Simulation summary

| Compound | Case | Theory | Remark | Result |
|---|---|---|---|---|
| TiN (100), bare | reaction MoCl5 → MoCl4* + Cl* at a full inhibitor layer of butylamine (bound by BuNH2 → C4H10N* + ½ H2; 5.6 per nm²), A = 1.78 nm², P = 10 Pa | transition-state theory on optB88-vdW//r2SCAN+rVV10 | not checked against measurements; a product has no bond to the surface, and might desorb; from a constrained structure, not a true saddle; the adsorbed precursor is ionized, so this holds only at about one per cell; the product can fall back, so it assumes a further step that takes 1 s; with estimated vibrations | log10 of the net rate per site in s⁻¹ at 250 °C, ignoring competing reactions -0.2; log10 of the net rate per site in s⁻¹ at 400 °C, ignoring competing reactions -3.2; log10 of the net rate per site in s⁻¹ at 550 °C, ignoring competing reactions -5.3 |
| the reactant complex of the gas-phase ligand exchange Al(CH3)2Cl + Al(C2H5)3 → Al(C2H5)(CH3)2 + Al(C2H5)2Cl | singlet | r2SCAN-D4//ωB97X-D3(BJ) | not checked against measurements | relative enthalpy at 298 K (vs. separated reactants) -98.1 kJ/mol |